First-principles data

compound, system, method, remark, result
α-cristobalite SiO2(101) at a hydroxyl coverage of 4.9 nm⁻² (one OH per silanol Si), "reaction Y-O-H* + TiCl4 → Y-O-TiCl3* + HCl (next cycle's ligand exchange; following O-H* + YCp3 → O-Y(C5H5)2* + CpH and then O-Y(C5H5)2* + H2O → O-Y(C5H5)(OH)* + CpH and then O-Y(C5H5)(OH)* + H2O → O-Y(OH)2* + CpH; the grafted Y is bonded to three O and one OH of the surface), computational cell spanning 1.63 nm^2", rev-vdW-DF2//r²SCAN+rVV10, "not checked against measurements; a surface group had already gained or lost an atom, unlike in the equation; the starting fragment isn't quite the equation's", "reactant adsorption energy (negative if bound) -1.78 eV; E_rxn (non-interacting reactants to non-interacting products) -0.88 eV; reaction energy from separated reactants to separated products at the most favorable site found -1.07 eV; energy change on going from infinitely separated reactants to surface-bound products, before any desorb -1.30 eV; energy change on desorption of the product molecule (adsorbed → gas) 0.42 eV"
amorphous HfO2 with an unpassivated surface, "ligand transfer O* + CF4 → O-CF3* + F*, which hands F to a top Hf atom (originally bonded to 5 O), in-plane supercell area: 1.19 nm2", rev-vdW-DF2//r²SCAN+rVV10, not checked against measurements; one patch of a glass that a learned potential made, "adsorption energy before reaction (negative if bound) -0.30 eV; ΔE_rxn (separated reactants → product) -1.86 eV; energy change of reaction from isolated reactants to product, best site found -2.66 eV"
"Ge(100)-(2×1), with one SH and one H on each dimer, and every SH on the same side of the row", "etch step (*Ge)2(*GeH)Ge(SH) + HCl(g) → (*Ge)(*GeH)GeCl(SH) + *GeH (HCl breaking the Ge-Ge back bond), at a site where one Ge atom starts bonded to S at 2.26, Ge at 2.45, Ge at 2.46, Ge at 2.50 Å, 1.28 nm² cell", rev-vdW-DF2//r²SCAN+rVV10, not checked against measurements, "adsorption energy before reaction (negative if bound) -0.28 eV; ΔE_rxn (separated reactants → product) 0.38 eV; energy change of reaction from isolated reactants to product, best site found 0.30 eV"
H-terminated Si(111) (one H per surface Si atom), "etch step I2(g) → I (on a further Si) + I (on a further Si), with the surface's Si-Si parted, and Si-H formed (the first reaction of I2 near the Si-Si back bond of (*Si)3SiI), lateral cell size: 1.15 nm²", RPBE//r²SCAN+rVV10, not checked against measurements, reactant adsorption energy (negative if bound) 0.00 eV; ΔE (separated reactants → product) 1.25 eV
bare AlN(10-10), "reaction Ti(NMe2)4 → Ti(NMe2)3* + NMe2* (dissociative adsorption), 0.93 nm² cell", rev-vdW-DF2//r²SCAN+rVV10, not checked against measurements, "adsorption energy before reaction (negative if bound) -4.17 eV; reaction energy ΔE, separated reactants → product -4.42 eV"